First-principles data

With PBEsol, we obtain for tetragonal AlInB₂As₄ (space group I4̄2m, no. 121) a G_VRH of 53.41 GPa, an isotropic Young's modulus in the Voigt–Reuss–Hill (VRH) scheme of 133.5 GPa, an elastic constant C11 of 129.4 GPa, an elastic constant C12 of 65.70 GPa and an elastic constant C13 of 60.83 GPa. With r²SCAN, we obtain for CsGaBr6 (space group P1) a G_VRH of 2.34 GPa, an isotropic Young's modulus in the Voigt–Reuss–Hill (VRH) scheme of 6.12 GPa, a ν_VRH of 0.307, a polycrystalline P-wave velocity of 1.543 km/s and a shear sound speed (polycrystalline) of 0.815 km/s. With PET-OMat-S (machine-learned potential), we obtain for monoclinic WFeSe₄ (space group P2/c, no. 13) a G_VRH of 62.25 GPa, an isotropic Young's modulus in the Voigt–Reuss–Hill (VRH) scheme of 152.3 GPa, a ν_VRH of 0.224, a polycrystalline P-wave velocity of 4.615 km/s, a shear sound speed (polycrystalline) of 2.754 km/s and a Debye temperature from elastic constants of 341.7 K. With SevenNet-0 (machine-learned potential), we obtain for orthorhombic Fe₅Mn₄Si₃ (space group Imm2, no. 44) a G_VRH of 65.31 GPa, an isotropic Young's modulus in the Voigt–Reuss–Hill (VRH) scheme of 175.1 GPa, a ν_VRH of 0.340, a polycrystalline P-wave velocity of 6.082 km/s, a shear sound speed (polycrystalline) of 2.992 km/s and a Debye temperature from elastic constants of 448.9 K. Calculations on trigonal Co₂RuW₂Si₄ (space group P3m1, no. 156) with PBEsol yield a G_VRH of 89.06 GPa, an isotropic Young's modulus in the Voigt–Reuss–Hill (VRH) scheme of 234.9 GPa, an elastic constant C11 of 346.5 GPa, an elastic constant C12 of 170.6 GPa and an elastic constant C13 of 135.8 GPa. Calculations on tetragonal Sn₂Li₂Y (space group P4/nmm, no. 129) with PET-OMat-S (machine-learned potential) yield a G_VRH of 21.42 GPa, an isotropic Young's modulus in the Voigt–Reuss–Hill (VRH) scheme of 55.10 GPa, an elastic constant C11 of 65.80 GPa, an elastic constant C12 of 51.70 GPa, an elastic constant C13 of 26.58 GPa and an elastic constant C33 of 55.77 GPa. With MACE-MPA-0 (machine-learned potential), we obtain for rhombohedral BiAlO3 (space group R3c) a G_VRH of 57.32 GPa, an isotropic Young's modulus in the Voigt–Reuss–Hill (VRH) scheme of 148.1 GPa, an elastic constant C11 of 271.3 GPa, an elastic constant C12 of 107.7 GPa, an elastic constant C13 of 33.62 GPa and an elastic constant C33 of 203.8 GPa. Calculations on tetragonal LuYSb (space group P4/nmm, no. 129) with PET-MAD-S 1.6 (machine-learned potential) yield a G_VRH of 31.19 GPa, an isotropic Young's modulus in the Voigt–Reuss–Hill (VRH) scheme of 79.64 GPa, an elastic constant C11 of 84.92 GPa, an elastic constant C12 of 56.44 GPa, an elastic constant C13 of 28.32 GPa and an elastic constant C33 of 141.7 GPa. With PET-OMat-S (machine-learned potential), we obtain for half-Heusler NiErSb (space group F4̄3m, no. 216) a G_VRH of 62.58 GPa, an isotropic Young's modulus in the Voigt–Reuss–Hill (VRH) scheme of 153.3 GPa, an elastic constant C11 of 196.1 GPa, an elastic constant C12 of 41.45 GPa, an elastic constant C44 of 54.31 GPa and a ν_VRH of 0.225. With SevenNet-l3i5+D3(BJ) (machine-learned potential), we obtain for monoclinic C₅Cl₃BrOS (space group P2₁/c, no. 14) a G_VRH of 3.15 GPa, an isotropic Young's modulus in the Voigt–Reuss–Hill (VRH) scheme of 8.08 GPa and a ν_VRH of 0.283. Calculations on Zr₂GeC MAX phase with PET-MAD-S 1.6 (machine-learned potential) yield a G_VRH of 88.24 GPa, an isotropic Young's modulus in the Voigt–Reuss–Hill (VRH) scheme of 216.8 GPa, an elastic constant C11 of 241.7 GPa, an elastic constant C12 of 66.43 GPa, an elastic constant C13 of 100.0 GPa and an elastic constant C33 of 183.0 GPa. Calculations on NbZn2In (space group P4/mmm) with PET-MAD-S 1.6 (machine-learned potential) yield a G_VRH of 57.02 GPa, an isotropic Young's modulus in the Voigt–Reuss–Hill (VRH) scheme of 145.6 GPa, an elastic constant C11 of 155.3 GPa, an elastic constant C12 of 89.52 GPa, an elastic constant C13 of 83.92 GPa and an elastic constant C33 of 153.7 GPa. With PET-OMat-S (machine-learned potential), we obtain for orthorhombic PdCoFe (space group Pnma, no. 62) a G_VRH of 76.96 GPa, an isotropic Young's modulus in the Voigt–Reuss–Hill (VRH) scheme of 192.5 GPa, a ν_VRH of 0.251, a polycrystalline P-wave velocity of 4.801 km/s, a shear sound speed (polycrystalline) of 2.769 km/s and a Debye temperature from elastic constants of 397.6 K. Calculations on SrAl2ZrO6 (space group P4/mmm) with SevenNet-0 (machine-learned potential) yield a G_VRH of 109.0 GPa, an isotropic Young's modulus in the Voigt–Reuss–Hill (VRH) scheme of 276.8 GPa, an elastic constant C11 of 337.3 GPa, an elastic constant C12 of 149.4 GPa, an elastic constant C13 of 125.1 GPa and an elastic constant C33 of 332.7 GPa. Calculations on tetragonal Al₅Ni₂Co₂Rh (space group P4/mmm, no. 123) with MACE-MPA-0 (machine-learned potential) yield a G_VRH of 93.82 GPa, an isotropic Young's modulus in the Voigt–Reuss–Hill (VRH) scheme of 240.5 GPa, an elastic constant C11 of 274.9 GPa, an elastic constant C12 of 139.7 GPa, an elastic constant C13 of 141.1 GPa and an elastic constant C33 of 258.6 GPa. With SevenNet-0 (machine-learned potential), we obtain for IrPt12Ga3 (space group P4/mmm) a G_VRH of 35.19 GPa, an isotropic Young's modulus in the Voigt–Reuss–Hill (VRH) scheme of 100.4 GPa, an elastic constant C11 of 258.9 GPa, an elastic constant C12 of 216.1 GPa, an elastic constant C13 of 211.2 GPa and an elastic constant C33 of 267.1 GPa. Calculations on tetragonal NiFr₂H₄ (space group I4/mmm, no. 139) (with the lattice vectors of Fr₂PtH₄) with r²SCAN yield a G_VRH of 4.65 GPa, an isotropic Young's modulus in the Voigt–Reuss–Hill (VRH) scheme of 12.08 GPa, an elastic constant C11 of 13.61 GPa, an elastic constant C12 of 7.94 GPa and an elastic constant C13 of 6.51 GPa. Calculations on hexagonal In₅FeY₃ (space group P6̄2m, no. 189) with MACE-MPA-0 (machine-learned potential) (remark: not the ground state) yield a G_VRH of 31.73 GPa, an isotropic Young's modulus in the Voigt–Reuss–Hill (VRH) scheme of 81.34 GPa, an elastic constant C11 of 98.71 GPa, an elastic constant C12 of 38.60 GPa, an elastic constant C13 of 52.54 GPa and an elastic constant C33 of 75.79 GPa. Calculations on monoclinic NiPd₃Co₂ (space group C2/m, no. 12) with EAM (force field) yield a G_VRH of 58.57 GPa, an isotropic Young's modulus in the Voigt–Reuss–Hill (VRH) scheme of 158.5 GPa, a ν_VRH of 0.353, a polycrystalline P-wave velocity of 4.974 km/s, a shear sound speed (polycrystalline) of 2.370 km/s and a Debye temperature from elastic constants of 336.2 K. With PET-MAD-S 1.6 (machine-learned potential), we obtain for CsCl-type CdLa (space group Pm-3m) a G_VRH of 10.47 GPa, an isotropic Young's modulus in the Voigt–Reuss–Hill (VRH) scheme of 29.27 GPa, an elastic constant C11 of 51.05 GPa, an elastic constant C12 of 45.60 GPa, an elastic constant C44 of 23.43 GPa and a ν_VRH of 0.397. Calculations on tetragonal Cr₂V₅Ti (space group I4/mmm, no. 139) with SevenNet-l3i5 (machine-learned potential) yield a G_VRH of 38.51 GPa, an isotropic Young's modulus in the Voigt–Reuss–Hill (VRH) scheme of 108.3 GPa, an elastic constant C11 of 275.8 GPa, an elastic constant C12 of 155.9 GPa, an elastic constant C13 of 151.2 GPa and an elastic constant C33 of 271.1 GPa. With PET-OMat-S (machine-learned potential), we obtain for monoclinic Mo₂Nb₄Si₃Ge (space group Cm, no. 8) a G_VRH of 103.8 GPa, an isotropic Young's modulus in the Voigt–Reuss–Hill (VRH) scheme of 264.3 GPa, a maximum zone-centre vibrational frequency of the computational cell of 451.6 1/cm, an energy per atom referenced to the Amm2 atomic arrangement of 1.556 meV per atom, a ν_VRH of 0.273 and a polycrystalline P-wave velocity of 6.623 km/s. With MACE-MPA-0 (machine-learned potential), we obtain for Pb3Zn3SeTe5 (space group Cm) (remark: doubtful: it relaxed to a cell whose proportions differ from the given one's by over 8%) a G_VRH of 3.87 GPa, an isotropic Young's modulus in the Voigt–Reuss–Hill (VRH) scheme of 10.41 GPa, a ν_VRH of 0.344, a polycrystalline P-wave velocity of 1.658 km/s, a shear sound speed (polycrystalline) of 0.808 km/s and a Debye temperature from elastic constants of 82.00 K. Calculations on tetragonal CoW₈ (space group I4/mmm, no. 139) with PET-OMat-S (machine-learned potential) yield a G_VRH of 102.6 GPa, an isotropic Young's modulus in the Voigt–Reuss–Hill (VRH) scheme of 272.8 GPa, an elastic constant C11 of 366.2 GPa, an elastic constant C12 of 207.8 GPa, an elastic constant C13 of 210.7 GPa and an elastic constant C33 of 403.5 GPa.